Crystal & Space group & Method & Remark & Energy of mixing from ScTaO4 and ScNbO4 in the P21/c structure [meV/atom] \\
\hline
Sc2TaNbO8 & P-1 & WC & doubtful: it includes the strain energy of another functional's geometry & 0.128 \\